Simulation summary

When HgPb2SnTe4 in P2/m is calculated with PBEsol, the enthalpy of formation is -0.25 eV/atom. We ran TM on SrPtCu4 in P-6m2 and found that its enthalpy of formation is -0.16 eV/atom.